Calculated properties

Q: What does optPBE-vdW give for ordered W$_{0.5}$Mo$_{0.5}$Ru (space group #47) (remark: without LO-TO splitting)?
A: The highest-frequency Γ mode without LO–TO splitting is 215 1/cm.

Task: estimate the r2SCAN result for NaAgTe (space group #67) (remark: doubtful: it relaxed to a cell whose proportions differ from the given one's by over 8%; without LO-TO splitting).
Answer: highest-frequency Γ mode without LO–TO splitting 203 1/cm

Q: What does PBEsol give for AgHg$_2$BS$_4$ (space group #82) (same cell size and shape as AgHg$_2$BSe$_4$) (remark: without LO-TO splitting)?
A: The highest-frequency Γ mode without LO–TO splitting is 504 1/cm.

Q: What does PBEsol give for Cu$_3$AsS$_4$ (space group #215) (remark: without LO-TO splitting)?
A: The highest-frequency Γ mode without LO–TO splitting is 331 1/cm.

Task: estimate the r2SCAN result for ordered SnS$_{0.25}$Se$_{0.75}$ (space group #47) (remark: without LO-TO splitting).
Answer: highest-frequency Γ mode without LO–TO splitting 172 1/cm

Task: estimate the r2SCAN+D3(BJ) result for ordered SnSSe$_{0.5}$Te$_{0.5}$ (space group #156) (ε_[1$\bar{1}$00] = +0.5%, uniaxial) (remark: without LO-TO splitting).
Answer: highest-frequency Γ mode without LO–TO splitting 315 1/cm

Q: What does PBEsol give for ordered Sn$_{0.375}$Si$_{0.625}$ (space group #160) (at 8 gigapascals) (remark: without LO-TO splitting)?
A: The highest-frequency Γ mode without LO–TO splitting is 501 1/cm.

Task: estimate the PBEsol result for ordered AlP$_{0.5}$Sb$_{0.5}$ (space group #160) (remark: without LO-TO splitting).
Answer: highest-frequency Γ mode without LO–TO splitting 427 1/cm

Q: What does PET-OMat-S (machine-learned potential) give for InAl3Sb3As (space group P3m1) (remark: without LO-TO splitting)?
A: The highest-frequency Γ mode without LO–TO splitting is 336 1/cm.

Task: estimate the PBEsol result for YPdP (space group F-43m) (remark: without LO-TO splitting).
Answer: highest-frequency Γ mode without LO–TO splitting 225 1/cm

Q: What does PBEsol give for CaMg$_5$As$_4$ (space group #164) (remark: without LO-TO splitting)?
A: The highest-frequency Γ mode without LO–TO splitting is 282 1/cm.

Task: estimate the PBEsol result for VRuPtAu (space group #47) ((100) biaxial strain, ε = -1.5%) (remark: without LO-TO splitting).
Answer: highest-frequency Γ mode without LO–TO splitting 232 1/cm